Calculations on Ba2UO5 (C2/c) with DFT (r2SCAN) yield a net magnetic moment μ of 0.0 Bohr magnetons per atom.
Calculations on Mg2 Mn1 O8 P2 (P2₁/c, no. 14) with r2SCAN+U yield a net magnetic moment μ of 0.0 Bohr magnetons per atom.
With DFT (r2SCAN), we obtain for Ag8 Ge4 Hg3 Pt1 S8 Te8 (C2, no. 5) a net magnetic moment μ of 0.0 Bohr magnetons per atom.
Calculations on Ir1 Sr4 Zn3 (Pm, no. 6) with DFT (r2SCAN) yield a net magnetic moment μ of 0.0 Bohr magnetons per atom.
Calculations on Co1 Cr2 Se4 (C2/m, no. 12) with r2SCAN+rVV10 yield a net magnetic moment μ of 0.0 Bohr magnetons per atom.
Calculations on Bi1 Ni2 S1 (Pmma, no. 51) with DFT (r2SCAN) yield a net magnetic moment μ of 0.0 Bohr magnetons per atom.
With DFT (r2SCAN), we obtain for Cu12 Dy2 Ga5 (R3̄m, no. 166) (remark: 4f moments left out) a net magnetic moment μ of 0.0 Bohr magnetons per atom.
Calculations on Ba3 O11 Te4 (P1̄, no. 2) with r2SCAN+rVV10 yield a net magnetic moment μ of 0.0 Bohr magnetons per atom.
With hybrid DFT (HSE06), we obtain for In4 O8 Ti1 (C2/m, no. 12) a net magnetic moment μ of 0.0 Bohr magnetons per atom.
With DFT (r2SCAN), we obtain for Ge1 Na2 O1 S2 (Cmc2₁, no. 36) a net magnetic moment μ of 0.0 Bohr magnetons per atom.
Calculations on Cr5 W3 (Amm2, no. 38) with DFT (r2SCAN) yield a net magnetic moment μ of 0.0 Bohr magnetons per atom.
Calculations on Al8 Co1 Fe2 (C2/m, no. 12) with DFT (r2SCAN) yield a net magnetic moment μ of 0.0 Bohr magnetons per atom.
Calculations on Sb2 Te3 (Pnma, no. 62) with HSE06+D3 yield a net magnetic moment μ of 0.0 Bohr magnetons per atom.
With DFT (r2SCAN), we obtain for Ag7 Cu33 (P1, no. 1) a net magnetic moment μ of 0.0 Bohr magnetons per atom.
Calculations on MgIr2 (P63/mmc) with DFT (r2SCAN) yield a net magnetic moment μ of 0.0 Bohr magnetons per atom.
Calculations on C1 Hf1 Nb3 (Pnma, no. 62) with DFT (r2SCAN) yield a net magnetic moment μ of 0.0 Bohr magnetons per atom.
Calculations on ordered AuTe₀.₅S₀.₅ (Cm, no. 8) with DFT (r2SCAN) yield a net magnetic moment μ of 0.0 Bohr magnetons per atom.
With r2SCAN+rVV10, we obtain for ramsdellite TiO₂ a net magnetic moment μ of 0.0 Bohr magnetons per atom.
Calculations on LiSr7Al16Si16O64 (P1) with DFT-PBEsol yield a net magnetic moment μ of 0.0 Bohr magnetons per atom.
With DFT (r2SCAN), we obtain for Lu2 Mo1 O6 (C2/c, no. 15) a net magnetic moment μ of 0.0 Bohr magnetons per atom.
Calculations on α-cristobalite SiO₂ (P4₁2₁2, no. 92) with DFT (r2SCAN) yield a net magnetic moment μ of 0.0 Bohr magnetons per atom.
Calculations on Ag2 Al1 Ga1 O4 (P2/m, no. 10) with DFT (r2SCAN) yield a net magnetic moment μ of 0.0 Bohr magnetons per atom.
With DFT (r2SCAN), we obtain for Pb1 Tb2 Te1 (R3̄m, no. 166) (remark: 4f moments left out) a net magnetic moment μ of 0.0 Bohr magnetons per atom.
With DFT (r2SCAN), we obtain for NbFeSb (F-43m) a net magnetic moment μ of 0.0 Bohr magnetons per atom.